First-principles data

KInCl3 [R3, no. 146] (-0.5% biaxial strain parallel to (0001)) was studied in GW (G0W0 from HSE06), where its theoretical smallest direct gap equals 4.912 eV.